Calculated properties

1. β-Si3N4 in P63/m, interstitial Si, charge +1, spin 1/2, about S6 symmetry, nucleus: N with 3 Si at 1.73 to 1.74 Å, 3.25 Å from the atom with the most spin, mean of 6 alike: HSE06 isotropic ¹⁴N hyperfine coupling a 2.35 MHz, axial ¹⁴N hyperfine coupling b (A∥ = a + 2b) 0.75 MHz, quadrupole coupling eQVzz/h of ¹⁴N -2.36 MHz, field-gradient asymmetry η 0.04, net spin on the atom (in its Voronoi cell) 0.021 electrons, net s spin on the atom (in its PAW sphere) 0.001 electrons